Calculated properties

- Rh (rhodium metal), Ag_Rh: PBEsol (remark: this method missed its lab check) change in formation energy at a hydrostatic volume change of -1.5% 78 meV, change in formation energy at a hydrostatic volume change of +1.5% -78 meV, change in formation energy at -2% biaxial strain in the (111) plane 140 meV, change in formation energy at +2% biaxial strain in the (111) plane -167 meV, change in formation energy at -1% strain under uniaxial stress along [100] 18 meV, change in formation energy at +1% strain under uniaxial stress along [100] -22 meV
- OH- and NH-terminated β-Si3N4(0001) (6.0 OH/nm², 6.0 NH/nm²), reaction O-H* + Ru(cymene)(chd) → O-Ru(chd)(cymene·H)* (Ru(cymene)(chd) = (1,3-cyclohexadiene)(p-cymene)ruthenium), 1.50 nm² cell: HSE06-D3(BJ)//r2SCAN+rVV10 (remark: r2SCAN+rVV10 missed its lab check on barriers; a lower path may exist; the saddle may be that of another motion; the slab has a lower form) activation barrier (from the adsorbed state) 1.83 eV, transition-state energy (relative to the separated reactants) 0.91 eV
- Zn on the Ti site at the (011) twin boundary in C54 TiSi2, one solute atom per 1.13 nm², with a the shortest axis and c the longest: r2SCAN (remark: not checked against measurements) segregation energy from a substitutional site in bulk TiSi2 (negative if bound) (most stable site) -0.64 eV
- the reaction CCN* → CN* + C* on Ru(10-15): r2SCAN+rVV10//rev-vdW-DF2 (remark: the same calculation in rev-vdW-DF2 missed its lab check) activation barrier from the adsorbed reactant 1.17 eV
- rearranged OH-bearing amorphous InGaZnO4 surface at an adsorbed HCl coverage of 5.2 nm⁻², 1.16 nm² cell: r2SCAN+rVV10 (remark: a rebuilt layer, which a real surface needn't reach; one patch of a glass that a learned potential made) shift of the vacuum level from the unmodified surface (against the potential deep in the slab) 1.57 eV
- Si (silicon), Zn_Si–Zn_Si pair, charge +1, spin 1/2, about C2h symmetry, nucleus: Zn with 3 Si at 2.37 to 2.41 Å and 1 Zn at 2.77 Å, part of the defect, 2.37 Å from the atom with the most spin, mean of 2 alike: DD-PBE0 on HSE06 geometries (remark: probably depends on the cell's size; sensitive to the k-mesh; the isotropic part lacks core polarization) isotropic ⁶⁷Zn hyperfine coupling a -11.2 MHz, axial ⁶⁷Zn hyperfine coupling b (A∥ = a + 2b) 4.64 MHz
- 2-atom Ir cluster on the TiN(111) surface terminated with a monolayer of NH substituting for the next N layer, lowest form found, unreacted with the surface: r2SCAN+rVV10 (remark: this method missed its lab check; rests on an intact structure that is metastable against reacting with the surface; an idealized termination) binding energy per atom against isolated adatoms (positive if bound) 0.43 eV, energy to detach one atom as an isolated adatom 0.87 eV, energy per atom relative to the bulk metal 4.14 eV, binding energy per atom against free atoms (positive if bound) 3.44 eV
- isolated neutral Ne–Na diatomic system, lowest electronic state found, relative to the separate atoms: scalar-relativistic Hartree-Fock (remark: not checked against measurements) interaction energy (0.35 Å apart) 789.1 eV, interaction energy (0.4 Å apart) 554.8 eV, interaction energy (0.45 Å apart) 399.9 eV, interaction energy (0.5 Å apart) 295.7 eV, interaction energy (0.6 Å apart) 175.3 eV, interaction energy (0.7 Å apart) 116.5 eV
- reaction chd* → cyclo[CH2CHCHCHCHCH]* + H* on Mo(110) precovered with 10.7 H per nm², 1.12 nm² cell, chd: 1,3-cyclohexadiene: r2SCAN+rVV10//rev-vdW-DF2 (remark: the same calculation in rev-vdW-DF2 missed its lab check on clean surfaces' barriers; any barrier to entering the layer is left out) energy of the transition state relative to the gas-phase reactant -2.44 eV
- dissociation of aqueous [SnF(OH)3(H2O)2] into H⁺ and [SnF(OH)4(H2O)]⁻: r2SCAN-D4/SMD//B3LYP-D4 with 12 explicit outer waters (remark: the same calculation in ωB97M-V/SMD missed its lab check; the method's mean absolute error on like measurements is 2.6 log units) pKa at 25 °C 0.9
- dissociation of H2SO4 into H⁺ and HSO4⁻ in aqueous solution, ligand, in any protonation state: sulfate: ωB97M-V/SMD//B3LYP-D4 with no outer waters and a literature proton hydration energy (remark: this method missed its lab check; the method's mean absolute error on like measurements is 3.0 log units) pKa at 25 °C -10.9, standard Gibbs energy of reaction at 25 °C -62.1 kJ/mol
- 4H-silicon carbide (P63mc, No. 186), Sr_C, on the 2a site with 4 Si neighbours at a mean 1.89 Å: DD-RSH-CAM transition level above valence band (+4/+3) 0.71 eV, transition level below conduction band (+4/+3) 2.62 eV
- amorphous Ga-Zn-O with Ga:Zn = 5:1, Ga atom (bonded to 5 O; 3.53 Å from the defect) at interstitial H (charge -1; as a hydroxyl; nearest metals Ga at 2.3 Å, Zn at 2.8 Å, Ga at 3.0 Å, Ga at 3.1 Å and Ga at 3.1 Å): r2SCAN (remark: such values missed their lab check; a learned potential made the glass; metals trap two of the electrons, and in HSE06 such forms are almost never as stable as charge +1) quadrupole coupling C_Q of ⁷¹Ga 14.4 MHz, field-gradient asymmetry η 0.71
- OH-terminated amorphous HfO2 (6.7 OH nm⁻²), reaction Hf(NMe2)4 → HfC8H24N4(H)* (in which the surface's O-H bond parts, with what it took from the surface in brackets; Hf(NMe2)4 = tetrakis(dimethylamido)hafnium) at a full inhibitor layer of 3-hexyne (bound by hexyne + H* → C6H11*; 2.5 per nm²), 1.19 nm² cell, gas at 10 Pa: transition-state theory on ωB97M-V//r2SCAN+rVV10 (remark: not checked against measurements; one patch of a glass that a learned potential made; with estimated vibrations) log10 of the rate constant of the reaction from the adsorbed state in s⁻¹ (250 °C) 1.3
- isolated neutral Ga–Hg diatomic system, lowest electronic state found, classical scattering by the repulsive part of the potential, Ga striking Hg at rest, by laboratory energy: scalar-relativistic r2SCAN (remark: not checked against measurements) nuclear stopping cross section (at 135 eV) 248 eV Å², nuclear stopping cross section (at 404 eV) 483 eV Å², nuclear stopping cross section (at 1348 eV) 903 eV Å², nuclear stopping cross section (at 4043 eV) 1500 eV Å²
- adsorbate-free Ge(001)-(2×1) strained biaxially by −3.0% in the surface plane, reaction SiH2Cl2(g) → SiH2Cl* + Cl* (dissociative adsorption; the two halves go to facing atoms of two dimer rows) at whichever two nearby dimer atoms give the lowest path (bare Ge and bare Ge), 2.41 nm² cell: RPBE//r2SCAN+rVV10 (remark: not checked against measurements) adsorption energy before reaction (negative if bound) 0.38 eV, reaction energy (from the separated reactants to the product) -0.24 eV
- a-In–Ga–Zn–O with cation ratio In:Ga:Zn = 2:1:3, Ga atom (bonded to 4 O at 1.84 to 1.89 Å) (the higher in coupling of 2 such), defect-free, quenched sample 2: r2SCAN (remark: such values missed their lab check; a learned potential made the glass) quadrupole coupling C_Q of ⁷¹Ga 15.5 MHz, field-gradient asymmetry η 0.39
- a-In–Ga–Zn–O with cation ratio In:Ga:Zn = 5:1:3, O atom (bonded to 2 In and 1 Ga; 2.96 Å from the defect) at an O vacancy holding two H (charge +2; as one H on metal and a hydroxyl; the missing O was bonded to 3 In and 1 Zn; nearest metals In at 2.1 Å, In at 2.1 Å, In at 2.6 Å, Zn at 2.7 Å and In at 3.6 Å): r2SCAN (remark: such values missed their lab check; a learned potential made the glass; includes a lasting rearrangement of the glass) quadrupole coupling C_Q of ¹⁷O 4.47 MHz, field-gradient asymmetry η 0.49
- AlHMe2 adsorbed on amorphous SiO2 with 4.1 OH per nm², coverage 0.69 per nm², intact: r2SCAN+rVV10 (remark: one small patch, and a learned potential made the glass; the surface is metastable, as it has a lower form; at best metastable, as a reacted form is lower in r2SCAN+rVV10) shortest bond from adsorbate Al to surface O 1.97 Å, largest change in Al-H bond length on adsorption 0.060 Å, largest change in Al-C bond length on adsorption 0.010 Å
- reaction TaCp(CO)4* → Ta(CO)4* + (Cp)* on Al-terminated Al3Ta(110): harmonic transition-state theory on rev-vdW-DF2 (remark: this method missed its lab check on barriers) log10 of the forward rate constant in s⁻¹ (200 °C) 6.0, log10 of the forward rate constant in s⁻¹ (300 °C) 7.3, log10 of the forward rate constant in s⁻¹ (400 °C) 8.3, log10 of the backward rate constant in s⁻¹ (300 °C, per site at unit coverages) -3.3, log10 of the reaction probability per collision from the gas (300 °C) -3.9
- CH4 adsorbate on the Si termination of HfSi(210) (axis convention b < c < a): r2SCAN+rVV10//rev-vdW-DF2 (remark: the same calculation in rev-vdW-DF2 missed its lab check on binding energies) harmonic free energy of adsorption at 10 Pa (200 °C) 0.61 eV, harmonic free energy of adsorption at 10 Pa (300 °C) 0.80 eV, harmonic free energy of adsorption at 10 Pa (400 °C) 0.99 eV
- wurtzite GaN with B on 8.33% of the cation sites, (0001) film at -1% biaxial strain, one quasi-random Ga44B4N48 cell: r2SCAN (remark: the same calculation in HSE06 missed its lab check) calculated band gap (counting any defect levels) 2.62 eV
- Mo2GaC MAX phase, r2SCAN structure: LAK + Boltzmann transport with a constant mean free path (remark: the same calculation in r2SCAN missed its lab check; the mean Hall coefficient's sign depends on the scattering that is assumed; so anisotropic that a polycrystal's value can lie far from the mean) ordinary weak-field Hall coefficient at 295 K (negative if electron-like) (field along a) -0.971 ×10⁻¹⁰ m³/C, ordinary weak-field Hall coefficient at 295 K (negative if electron-like) (field along c) 0.208 ×10⁻¹⁰ m³/C, ordinary weak-field Hall coefficient at 295 K (negative if electron-like) (averaged over directions) -0.578 ×10⁻¹⁰ m³/C
- wurtzite BeO (P63mc), Si on Be's site, charge +2, no free-carrier scattering, averaged over directions: PBEsol (partly with r2SCAN force constants) + T-matrix and Boltzmann transport (remark: the same calculation in r2SCAN missed its lab check on dopants that give free carriers; the defect's scattering is probably a little low; the force constants are rough) threshold defect concentration (lowering the lattice thermal conductivity at 300 K by 10%) 1e+19 cm⁻³, threshold defect concentration (lowering the lattice thermal conductivity at 300 K by 50%) 1.3e+20 cm⁻³